DFT results

## ZnO(0001) (wurtzite, hydroxylated, bridging OH 5.6/nm²), band of the bend of OH bonded to three Zn (the higher in wavenumber of 2 such; 4 modes per cell) at the reacting site before the step O-H* + MoO2Cl2 → O-MoO2Cl* + HCl, cell area 1.1 nm²
r2SCAN+rVV10 results
remark: not checked against measurements; the slab has an unscreened polarization field
infrared intensity (per cell, field normal to the surface): 3.3 km/mol

## β-Si3N4(0001) with 6.0 NH2 and 6.0 NH per nm², band of the N-H stretch of weakly hydrogen-bonded NH bonded to two Si (mixed with the antisymmetric N-H stretch of NH2 bonded to Hf and Si; one mode per cell) at the reacting site after the step N-H* + Hf(NEtMe)4 → N-Hf(NEtMe)3* + HNEtMe, 1.5 nm² cell
DFT (PBEsol) results
remark: not checked against measurements; the product may have lower forms
infrared intensity (per cell, field normal to the surface): 5.8 km/mol

## otherwise H-covered Si(001)-2×1, with its top layer of Ge, band of the symmetric Ge-B stretch of BH2 bonded to two Ge (one mode per cell) at the reacting site after the step B2H6(g) → BH3* + BH3(g) (at the two atoms of one dimer (bare Ge and bare Ge)), cell area 2.4 nm²
r2SCAN+rVV10 results
remark: not checked against measurements; this method's intensities are noisy on Si and Ge, and weak ones by twofold or more; the product may have lower forms
infrared intensity (per cell, field normal to the surface): 0.4 km/mol

## α-cristobalite SiO2(101) with 4.9 single silanols per nm², band of the O-H stretch of hydrogen-bonded OH bonded to Si (2 modes per cell) at the reacting site before the step Hf-O-H* + ZrCl4 → Hf-O-ZrCl3* + HCl (earlier: HfCl4 binds at O-H and loses Cl as HCl, then H2O replaces the grafted group's Cl with OH, releasing HCl (three times)), 1.6 nm² cell
rev-vdW-DF2 results
remark: not checked against measurements
infrared intensity (per cell, field normal to the surface): 440 km/mol

## Ge(100)-(2×1), with one OH and one H on each dimer, and every OH on the same side of the row, band of the Ge-O stretch of OH bonded to Ge (2 modes per cell) at the reacting site before the step O-H* + Hf(NMe2)4 → O-Hf(NMe2)3* + HNMe2, 1.3 nm² cell
DFT (PBEsol) results
remark: not checked against measurements; rough, from few k-points
infrared intensity (per cell, summed over both in-plane directions): 73 km/mol

## otherwise hydrogen-passivated Si0.5Ge0.5(001)-2×1 surface, band of the rock of SiH3 bonded to Si (mixed with the motion of the slab's own bonds; 4 modes per cell) at the reacting site after the step Si2H6(g) → SiH3* + SiH3* (at the two atoms of one dimer (bare Si and bare Si)), cell area 2.5 nm²
rev-vdW-DF2 results
remark: not checked against measurements; the product may have lower forms
infrared intensity (per cell, field normal to the surface): 1.0 km/mol

## (-111) facet of monoclinic HfO2 hydroxylated to 2.3 terminal and 2.3 bridging OH sites per nm², band of the bend of OH bonded to two Hf (mixed with the antisymmetric Hf-O stretch of O bonded to three Hf; the 3rd highest in wavenumber of 5 such; one mode per cell) at the reacting site after the step O-HfCl3* + H2O → O-HfCl2(OH)* + HCl (earlier: HfCl4 binds at O-H and loses Cl as HCl), cell area 1.3 nm²
DFT (PBEsol) results
remark: not checked against measurements; the product may have lower forms; rough, from few k-points
infrared intensity (per cell, summed over both in-plane directions): 360 km/mol

## bare (0001)-oriented Co, band of the in-plane vibration of H bonded to three Co (the lower in wavenumber of 2 such; one mode per cell) at the reacting site after the step EtSH → SEt* + H* (EtSH dissociates at a bond to H), cell area 0.8 nm²
r2SCAN+rVV10 results
remark: not checked against measurements; the product may have lower forms
infrared intensity (per cell, field normal to the surface): 0.0 km/mol

## bare (111)-oriented Cu, band of the bend of CH bonded to two C (the 3rd highest in wavenumber of 8 such; 2 modes per cell) at the reacting site after the step aniline → NHPh* + H* (aniline dissociates at a bond to H), cell area 0.9 nm²
r2SCAN+rVV10 results
remark: not checked against measurements; the product may have lower forms
infrared intensity (per cell, field normal to the surface): 0.2 km/mol

## (NH2 + H)/AlN(10-10) at full coverage (one NH2 atop each surface Al, one H atop each surface N), band of the Al-N stretch of NH2 bonded to Al (mixed with the rock of NH2 bonded to Al; motion of the slab's own bonds; the higher in wavenumber of 2 such; one mode per cell) at the reacting site before the step N-H* + MoO2Cl2 → N-MoO2Cl* + HCl, cell area 0.9 nm²
DFT (PBEsol) results
remark: not checked against measurements; rough, from few k-points
infrared intensity (per cell, summed over both in-plane directions): 2.8 km/mol

## bare GaAs(110), band of the Ga-Cl stretch of Cl bonded to Ga (one mode per cell) at the reacting site after the step HfCl4 → HfCl3* + Cl*, cell area 1.4 nm²
DFT (PBEsol) results
remark: not checked against measurements; the product may have lower forms; rough, from few k-points
infrared intensity (per cell, summed over both in-plane directions): 76 km/mol

## bare Ru(0001), band of the symmetric C-H stretch of CH3 bonded to O (one mode per cell) at the reacting site before the step OMe* + H* → MeOH (earlier: MeOH dissociates at a bond to H), 1.0 nm² cell
rev-vdW-DF2 results
remark: not checked against measurements
infrared intensity (per cell, field normal to the surface): 21 km/mol

## amorphous Al2O3 slab bearing 7.2 OH per square nanometer of surface, band of the symmetric Al-O stretch of OH bonded to two Al (mixed with the skeletal bend at Al bonded to five O; one mode per cell), cell area 1.1 nm²
DFT (PBEsol) results
remark: not checked against measurements; one small patch, and a learned potential made the glass; less sure, as it couples to atoms that were held; rough, from few k-points
infrared intensity (per cell, summed over both in-plane directions): 39 km/mol

## hydroxylated (-111) face of monoclinic-phase ZrO2 with bridge-bonded OH at an areal density of 4.5 nm⁻², band of the O-H stretch of OH bonded to two Zr (the higher in wavenumber of 2 such; one mode per cell) at the reacting site after the step O-H* + MoO2Cl2 → O-MoO2Cl* + HCl, cell area 1.3 nm²
DFT (PBEsol) results
remark: not checked against measurements; the product may have lower forms; rough, from few k-points
infrared intensity (per cell, summed over both in-plane directions): 11 km/mol